Computed values

Compound	Space group	Case	Method	Result	experiment
ScCu2InO4	No. 164	-	PBE+U+D3(BJ)-ATM	shear modulus (VRH average) 38.20 GPa; Young's modulus (Voigt–Reuss–Hill average) 104.4 GPa; single-crystal elastic constant C11 190.0 GPa; single-crystal elastic constant C12 69.77 GPa; single-crystal elastic constant C13 91.69 GPa	-
ordered Pb3P0.5As1.5	No. 166	-	DFT-PBEsol	shear modulus (VRH average) 10.56 GPa; Young's modulus (Voigt–Reuss–Hill average) 29.35 GPa; single-crystal elastic constant C11 56.08 GPa; single-crystal elastic constant C12 35.83 GPa; single-crystal elastic constant C13 38.21 GPa; single-crystal elastic constant C33 63.71 GPa	-
HgF2	Fm-3m	-	PBEsol+D3(BJ)	shear modulus (VRH average) 18.64 GPa; Young's modulus (Voigt–Reuss–Hill average) 53.27 GPa; single-crystal elastic constant C11 178.0 GPa; single-crystal elastic constant C12 97.65 GPa; single-crystal elastic constant C44 10.51 GPa	-
AlP	F-43m	on the lattice of AlAs	PET-MAD-S 1.6 (machine-learned potential)	shear modulus (VRH average) 43.53 GPa; Young's modulus (Voigt–Reuss–Hill average) 102.4 GPa; single-crystal elastic constant C11 95.26 GPa; single-crystal elastic constant C12 31.45 GPa; single-crystal elastic constant C44 53.60 GPa; Hill-averaged Poisson ratio 0.176	-
Mg4Cd3O7	No. 166	-	SevenNet-l3i5 (machine-learned potential)	shear modulus (VRH average) 65.02 GPa; Young's modulus (Voigt–Reuss–Hill average) 170.0 GPa; single-crystal elastic constant C11 228.6 GPa; single-crystal elastic constant C12 101.2 GPa; single-crystal elastic constant C13 97.06 GPa; single-crystal elastic constant C33 278.1 GPa	-
Al2AsSb	Cm	-	PET-OMat-S (machine-learned potential)	shear modulus (VRH average) 32.65 GPa; Young's modulus (Voigt–Reuss–Hill average) 82.10 GPa	-
Sr2ZrHfO6	P4mm	-	MACE-MPA-0 (machine-learned potential)	shear modulus (VRH average) 61.15 GPa; Young's modulus (Voigt–Reuss–Hill average) 160.4 GPa; single-crystal elastic constant C11 300.8 GPa; single-crystal elastic constant C12 78.54 GPa; single-crystal elastic constant C13 82.69 GPa; single-crystal elastic constant C33 206.8 GPa	-
TaMo2N3	No. 164	-	PET-MAD-S 1.6 (machine-learned potential)	shear modulus (VRH average) 176.6 GPa; Young's modulus (Voigt–Reuss–Hill average) 440.8 GPa; total energy with respect to the P-6m2-ordered phase -3.429 meV per atom	-
TiN	Fm-3m	on the lattice of HfN	MACE-MPA-0 (machine-learned potential)	shear modulus (VRH average) 82.73 GPa; Young's modulus (Voigt–Reuss–Hill average) 201.1 GPa; single-crystal elastic constant C11 188.3 GPa; single-crystal elastic constant C12 82.46 GPa; single-crystal elastic constant C44 111.6 GPa; Hill-averaged Poisson ratio 0.215	unstrained TiN (NaCl type, Fm-3m): Young's modulus 390 GPa; unstrained TiN (cubic, Fm-3m): shear modulus 192 GPa, Poisson's ratio 0.19
Cd2SnO4	No. 227	-	DFT-PBE	shear modulus (VRH average) 35.41 GPa; Young's modulus (Voigt–Reuss–Hill average) 97.06 GPa; relative energy vs. the Pbam polymorph 96.58 meV per atom; Hill-averaged Poisson ratio 0.370; polycrystalline P-wave velocity 5.081 km s⁻¹; shear sound speed (polycrystalline) 2.305 km s⁻¹	-
Cs5RbF6	No. 164	-	SevenNet-0 (machine-learned potential)	shear modulus (VRH average) 10.50 GPa; Young's modulus (Voigt–Reuss–Hill average) 26.47 GPa; single-crystal elastic constant C11 31.95 GPa; single-crystal elastic constant C12 11.17 GPa; single-crystal elastic constant C13 12.36 GPa; single-crystal elastic constant C33 29.84 GPa	-
LiBiO3	No. 167	-	MACE-MPA-0 (machine-learned potential)	shear modulus (VRH average) 50.51 GPa; Young's modulus (Voigt–Reuss–Hill average) 130.6 GPa; single-crystal elastic constant C11 180.3 GPa; single-crystal elastic constant C12 76.77 GPa; single-crystal elastic constant C13 70.52 GPa; single-crystal elastic constant C33 153.0 GPa	-
zinc-blende SiGe	F-43m	-	DFT-PBE	shear modulus (VRH average) 54.74 GPa; Young's modulus (Voigt–Reuss–Hill average) 131.8 GPa; single-crystal elastic constant C11 129.1 GPa; single-crystal elastic constant C12 46.53 GPa; single-crystal elastic constant C44 66.13 GPa	-
AgCd2InSe4	No. 8	-	MACE-MPA-0 (machine-learned potential)	shear modulus (VRH average) 11.71 GPa; Young's modulus (Voigt–Reuss–Hill average) 31.90 GPa	-
ordered Mg0.5Zn0.5SiO3	No. 146	-	SevenNet-l3i5 (machine-learned potential)	shear modulus (VRH average) 91.52 GPa; Young's modulus (Voigt–Reuss–Hill average) 235.8 GPa; single-crystal elastic constant C11 398.0 GPa; single-crystal elastic constant C12 151.3 GPa; single-crystal elastic constant C13 73.90 GPa; single-crystal elastic constant C33 308.9 GPa	-
Sc3BPb	No. 221	-	PET-OMAD-S (machine-learned potential)	shear modulus (VRH average) 68.04 GPa; Young's modulus (Voigt–Reuss–Hill average) 159.0 GPa; single-crystal elastic constant C11 191.1 GPa; single-crystal elastic constant C12 24.24 GPa; single-crystal elastic constant C44 59.35 GPa; Hill-averaged Poisson ratio 0.168	-